Lu2O7Si2 (C2/m) by PBEsol -> static dielectric constant 8.9
Cl4LaRb (R-3m) by PBE -> static dielectric constant 10.3
Au4BrCl3 (Imm2) by PBE+D3(BJ) -> static dielectric constant 6.0
Ag3Br4Cu (P-43m) by PBE (remark: doubtful) -> static dielectric constant 9.3
ordered Mg0.25Zn0.75O (Amm2) by PBEsol (remark: doubtful) -> static dielectric constant 8.9
tetragonal O3PbTi (P4mm) by PBEsol -> static dielectric constant 78.0; vs observed: static permittivity = 200 (tetragonal perovskite, 298 K)
ordered SrTe0.75Se0.25 (Pm-3m) by PBEsol -> static dielectric constant 13.3
NaNbSSe (P-6m2) by LDA (remark: doubtful) -> static dielectric constant 13.3
As2CaMg2 (C2/m) by PBE -> static dielectric constant 16.3
BPS4 (I-4) by PBEsol -> static dielectric constant 8.4
Na6BiSbO8 (P2) by PBE (remark: doubtful) -> static dielectric constant 12.1
ordered Sn0.25Ge0.75O2 (C2) by PBEsol -> static dielectric constant 6.2